crystal, space group, theory, result
B2 Co1, Pmmn, r²SCAN, D_calc 5.77 g cm⁻³; formation energy with respect to competing phases 144 meV atom⁻¹; E_coh 5.72 eV atom⁻¹; D(EF) 0.29 per eV per atom
I1 P1 Zn2, I-42d, r²SCAN, V/N 25.7 Å³/atom
Al1 Ir1 Te4, P2/m, r²SCAN+D4, bulk modulus B 58 GPa
Bi6 Co5 Zr6, P-4m2, r²SCAN, theoretical Eg 0.00 eV